DFT results

| Formula | Case | Theory | Remark | log10 of the equilibrium fractional coverage by the intact molecule at 250 °C, ignoring reactions |
|---|---|---|---|---|
| bare Ru(0001) | tricarbonyl(trimethylenemethane)ruthenium adsorbed on a full inhibitor layer of ethanol (bound by EtOH → C2H5O* + ½ H2; 5.7 per nm²), less one molecule per cell,, 1.57 nm² cell, gas at 10 Pa | transition-state theory on optB88-vdW//r²SCAN+rVV10 | not checked against measurements; it binds more strongly between the inhibitors; with estimated vibrations | -9.4 |